CHCHCHCHC(ads) → CHCHC(ads) + C<sub>2</sub>H<sub>2</sub>(ads) on HfSi(210) (Si termination, cell axes b < c < a) by harmonic transition-state theory on r²SCAN+rVV10//rev-vdW-DF2 (remark: the same calculation in rev-vdW-DF2 missed its lab check on barriers; a much lower path may exist) -> log10 of the forward rate constant in s⁻¹ at 200 °C -4.6, log10 of the forward rate constant in s⁻¹ at 300 °C -1.6, log10 of the forward rate constant in s⁻¹ at 400 °C 0.6, log10 k<sub>b</sub> (s⁻¹ per site, unit coverages) at 300 °C 0.8
XeF<sub>2</sub> on an aminated monoclinic HfO<sub>2</sub>(001) slab with 3.8 bridging NH<sub>2</sub> and 3.8 bridging OH per nm², adsorbed without dissociation, 0.95/nm² by ωB97M-V//r²SCAN+rVV10 (remark: not checked against measurements; the surface is metastable, as it has a lower form; at best metastable, as a reacted form is lower in r2SCAN+rVV10) -> adsorption energy, negative when adsorption is favourable -0.64 eV
dissociation of adsorbed SiBr<sub>2</sub>I into adsorbed SiBrI and Br on Si/Ti-terminated C54 TiSi<sub>2</sub>(131) (a < b < c setting) by rev-vdW-DF2 (remark: this method missed its lab check) -> forward barrier E<sub>a</sub>,fwd, referenced to the adsorbed reactant 0.13 eV
OH-functionalized amorphous SiO<sub>2</sub> (4.1 groups/nm²), reaction O-H* + O-As(NMe2)2* → (O)2As(NMe2)* + HNMe2 (later ligand exchange; following O-H* + As(NMe2)3 → O-As(NMe2)2* + HNMe2; the grafted As is bonded to one O of the surface), 1.45 nm² surface cell by HSE06-D3(BJ)//r²SCAN+rVV10 with a CCSD(T) cluster correction (remark: r2SCAN+rVV10 missed its lab check on barriers; a lower path may exist; one patch of a glass that a learned potential made; the saddle covers only part of the step) -> E<sub>a</sub> 1.13 eV, reverse activation energy relative to the adsorbed products 0.77 eV
interstitial oxygen close to the interface of SiO<sub>2</sub> with the (1-100) face of 4H-SiC, 0.1 Å into amorphous SiO<sub>2</sub> from interface 2, bonded to 1 C + 2 Si at charge +2 and to 2 Si at charge -2 by HSE06 (remark: one site in one model; its rebonding leaves an atom further out short of a bond; its depth differs with its charge) -> net spin moment, q = -2 0.00 μB, closest-neighbor bond length of the O atom, to Si, charge state -2 1.626 Å, net atomic charge on the O atom from IAO population analysis, charge state -2 -0.92 e
4H-SiC, C–C complex (C<sub>i</sub>–C<sub>Si</sub>), 4H polytype, charge +1, spin 1/2, on the quasi-cubic site of Si, about Cs symmetry, nucleus: Si with 4 C at 1.87 to 1.89 Å, 2.75 Å from the atom with the most spin, mean of 2 alike by DD-PBE0 on HSE06 geometries -> local spin population from Voronoi analysis 0.029 electrons
Al<sub>3</sub>Ir (space group P6<sub>3</sub>/mmc), isolated 0.43 nm thick (11-20) slab, at 300 K, for charge transport in the [1-100] direction in a slab of 2 atomic planes by PBEsol + non-self-consistent spin-orbit coupling on rescaled r²SCAN geometries (remark: not checked against measurements) -> ballistic Landauer conductance per width 2.38 G₀/nm, conductance per unit cross-section in the ballistic limit 0.432 ×10¹⁵ S/m², ballistic conductance per unit area relative to bulk 1.66, relative conductivity σ/σ<sub>bulk</sub> (constant-τ approximation, same τ for both) 1.01
Ge (Fd-3m) doped with 1.56 at.% substitutional Se (6.8×10²⁰ cm⁻³), neutral dopants in a periodic supercell, undoped r2SCAN lattice parameters, without SOC, CBM taken at L by HSE06 on r²SCAN geometries (remark: not checked against measurements; the band edge that is followed isn't the host's outermost in this method) -> calculated intrinsic band gap of the host material 0.734 eV
fluorinated wurtzite ZnO(10-10), with 11.9 F per nm², intact adsorbed acetic acid, coverage 0.75 per nm² by r²SCAN on r²SCAN+rVV10 geometries (remark: the surface is metastable, as it has a lower form) -> ΔE<sub>vac</sub> relative to the adsorbate-free surface -0.57 eV
a-InGaZnO (In:Ga:Zn = 3:2:1), In atom (neighbours O at 2.05, 2.06, 2.15, 2.18 and 2.28 Å; nearest metal Ga at 2.86 Å; 2.43 Å from the defect) at an O vacancy (charge +2; the missing O was bonded to 4 In; nearest metals In at 2.3 Å, In at 2.4 Å, In at 2.6 Å, In at 2.7 Å and Ga at 3.3 Å) by r²SCAN (remark: such values missed their lab check, which had only other elements; a learned potential made the glass; the structure isn't a minimum in HSE06) -> ¹¹⁵In NQCC (C_Q) 264 MHz, η (EFG) 0.74
Si/Sn co-substituted HfO<sub>2</sub> (monoclinic, P21/c) with cation fractions of 6.25% and 6.25%, respectively, unstressed, disorder represented by a single Hf<sub>28</sub>Si<sub>2</sub>Sn<sub>2</sub>O<sub>64</sub> quasirandom cell by PBEsol (remark: not checked against measurements) -> pseudocubic lattice parameter, shortest axis 5.072 Å, pseudocubic lattice parameter b<sub>pc</sub>, with a<sub>pc</sub> ≤ b<sub>pc</sub> ≤ c<sub>pc</sub> 5.103 Å, longest pseudocubic lattice parameter 5.323 Å
Ti2N (space group P42/mnm), Ga migration by the vacancy mechanism, on Ti's site, paired with a vacancy of Ti by r²SCAN (remark: not checked against measurements; activation energies built on it missed their lab check) -> migration barrier E<sub>m</sub> (∥ [001]) 2.39 eV, upper limit on the migration energy for diffusion in all three dimensions 2.50 eV, energy of the highest solute–vacancy exchange transition state above the lowest-energy solute–vacancy pair 2.39 eV